Computed values

compound; symmetry; system; method; remark; result; observed
Ta4Pd3Au; Pm; +1% biaxial strain in the (100) plane, other dimensions held; PBEsol; -; electronic density of states near the Fermi level (within about 0.2 eV) 0.685 states/eV per atom; -
Cd1 S1 Sn1; Cmcm; at 1 GPa; HSE06; -; electronic density of states near the Fermi level (within about 0.2 eV) 0.221 states/eV per atom; -
Cu1 Hf1 In1 Ir1; F-43m; -; r2SCAN; -; "electronic density of states near the Fermi level (within about 0.2 eV) 0.555 states/eV per atom; average electron speed at the Fermi level 4.757 10⁵ m/s; GH 46.08 GPa; Hill Young's modulus EH 127.1 GPa; second-order elastic constant C11 201.9 GPa; second-order elastic constant C12 162.6 GPa"; -
In3 Mg2; R-3m; biaxially strained by -1.5% in the (11-20) plane; GAM; -; electronic density of states near the Fermi level (within about 0.2 eV) 0.379 states/eV per atom; -
Co3 Ni2 Pd2; R3m; -; PBEsol; -; "electronic density of states near the Fermi level (within about 0.2 eV) 1.193 states/eV per atom; spin polarization P close to the Fermi level -71.98 %; largest atomic spin magnetic moment 1.840 Bohr magnetons"; -
Ag4 Au5 Bi1; P3m1; -; LDA+SOC; -; electronic density of states near the Fermi level (within about 0.2 eV) 0.345 states/eV per atom; -
WC; P63/mmc; -; r2SCAN; -; "electronic density of states near the Fermi level (within about 0.2 eV) 0.276 states/eV per atom; GH 252.8 GPa; Hill Young's modulus EH 624.6 GPa; energy per atom referenced to the WC-type structure 236.2 meV atom⁻¹; Poisson's ratio νH in the Hill approximation 0.235; longitudinal sound speed in the polycrystalline material 6.879 km/s"; "WC (P-6m2): Young's modulus = 710 GPa, Poisson's ratio = 0.22 (298 K), longitudinal speed of sound = 7.04 km/s (ceramic, hot-pressed, 2.8 wt% W2C, about 1% porosity); WC (δ-WC, hexagonal, P-6m2): shear modulus = 274 GPa"
Al2GaP2As; I4mm; +1.5% biaxial strain in the (110) plane; SCAN; -; electronic density of states near the Fermi level (within about 0.2 eV) 0.400 states/eV per atom; -
Au5 Cu3; I4mm; -; SCAN+rVV10; -; electronic density of states near the Fermi level (within about 0.2 eV) 0.268 states/eV per atom; -
Al1 Fe1 Os1 Ti1; F-43m; -; SCAN+rVV10; -; "electronic density of states near the Fermi level (within about 0.2 eV) 0.697 states/eV per atom; average electron speed at the Fermi level 2.828 10⁵ m/s; spin polarization P close to the Fermi level -76.62 %; largest atomic spin magnetic moment 1.118 Bohr magnetons"; -
Co2ZrSi2; I4/mmm; -1.5% biaxial strain in the (100) plane; PBEsol; -; "electronic density of states near the Fermi level (within about 0.2 eV) 0.530 states/eV per atom; E(ε) − E(0) 7.153 meV atom⁻¹; average in-plane stress (tensile positive) -5.797 GPa"; -
Al2 C3 V5; R-3m; +1.5% shear deformation between [1-100] and [11-20]; HISS; -; electronic density of states near the Fermi level (within about 0.2 eV) 0.366 states/eV per atom; -
CsPo; Fm-3m; -; TASK; -; "electronic density of states near the Fermi level (within about 0.2 eV) 4.187 states/eV per atom; average electron speed at the Fermi level 1.132 10⁵ m/s"; -
Ge2 Pb1 Si1; Pmm2; -; LDA; -; electronic density of states near the Fermi level (within about 0.2 eV) 0.124 states/eV per atom; -
Cd1 Ga3; Cmmm; uniaxial strain ∥ [010]: +1%; r2SCAN; -; "electronic density of states near the Fermi level (within about 0.2 eV) 0.343 states/eV per atom; tension-positive uniaxial stress 0.485 GPa"; -
Au1 Ba1 Mg1; P-62m; uniaxial strain ∥ [11-20]: +1.5%; TM; doubtful: the cells may differ in a second way, such as a distortion that only some of them made, so their differences needn't come from the stated change; electronic density of states near the Fermi level (within about 0.2 eV) 0.757 states/eV per atom; -
Al4 Mg3 Pt2; C2/m; using the Mg₃Pt₂Ga₄ cell parameters; PBEsol; -; electronic density of states near the Fermi level (within about 0.2 eV) 0.292 states/eV per atom; -
NdCuPb; P63/mmc; -; PBEsol+SOC; not the ground state; "electronic density of states near the Fermi level (within about 0.2 eV) 2.881 states/eV per atom; largest atomic spin magnetic moment 3.077 Bohr magnetons; maximum magnitude of the site-projected orbital moment 2.405 Bohr magnetons"; -
Al3 Cu4 Ni2 Pt1; P3m1; -; BEEF-vdW; -; electronic density of states near the Fermi level (within about 0.2 eV) 0.423 states/eV per atom; -
Co1 Pt1 Rh6; Cmmm; -; HSE06; -; "electronic density of states near the Fermi level (within about 0.2 eV) 0.691 states/eV per atom; spin polarization P close to the Fermi level -2.77 %; largest atomic spin magnetic moment 2.493 Bohr magnetons"; -
Pt5Ni2; I4/mmm; +1.5% uniaxial strain along [110], other dimensions held; HISS; doubtful: the cells may be in different spin or electronic states, so their differences needn't come from the stated change; "electronic density of states near the Fermi level (within about 0.2 eV) 0.471 states/eV per atom; spin polarization P close to the Fermi level -50.65 %; largest atomic spin magnetic moment 1.018 Bohr magnetons"; -
Ru1 W2; Cmcm; -; r2SCAN; -; electronic density of states near the Fermi level (within about 0.2 eV) 0.776 states/eV per atom; -
Ta4N5; I4/m; -3% biaxial strain in the (100) plane, other dimensions held; LDA; -; electronic density of states near the Fermi level (within about 0.2 eV) 0.169 states/eV per atom; -
Al4 Cu1 Ni1 Rh2; Amm2; using the Co₂NiCuAl₄ cell parameters; vdW-DF3-opt1; -; electronic density of states near the Fermi level (within about 0.2 eV) 0.358 states/eV per atom; -
As2 W1; Cmc2₁; uniaxial strain ∥ [001]: -0.5%; rSCAN; -; electronic density of states near the Fermi level (within about 0.2 eV) 0.181 states/eV per atom; -
PbCdSe2; P4/mmm; -; r2SCAN; -; electronic density of states near the Fermi level (within about 0.2 eV) 0.450 states/eV per atom; -
Ag2 Ba1 Ge3; P6/mmm; -; HSE06; doubtful: the k-mesh, or the interpolation on it, may be too coarse; electronic density of states near the Fermi level (within about 0.2 eV) 0.276 states/eV per atom; -
As2 Hf1 Mn2; I4/mmm; (110) biaxial strain, ε∥ = +1%, ε⊥ = 0; PBEsol; -; "electronic density of states near the Fermi level (within about 0.2 eV) 0.838 states/eV per atom; E(ε) − E(0) 3.676 meV atom⁻¹; average in-plane stress (tensile positive) 3.882 GPa"; -
Au1 C2 Ge1 Hf4; P-6m2; biaxially strained by -3% in the (0001) plane; MVS; -; electronic density of states near the Fermi level (within about 0.2 eV) 0.439 states/eV per atom; -
Al3 Ni2 Ru1; P-3m1; biaxially strained by -0.75% in the (11-20) plane; r2SCAN; -; "electronic density of states near the Fermi level (within about 0.2 eV) 0.483 states/eV per atom; E(ε) − E(0) 1.566 meV atom⁻¹; average in-plane stress (tensile positive) -2.804 GPa"; -
Ga2 Hf2 Nb1; P4/mbm; using the Ta₂NbGa₂ cell parameters; BLYP; -; electronic density of states near the Fermi level (within about 0.2 eV) 0.779 states/eV per atom; -
TiPtNiCd; I-4m2; on the lattice of TiPtNiZn; LAK; -; "electronic density of states near the Fermi level (within about 0.2 eV) 0.329 states/eV per atom; average electron speed at the Fermi level 2.295 10⁵ m/s; largest atomic spin magnetic moment 0.073 Bohr magnetons"; -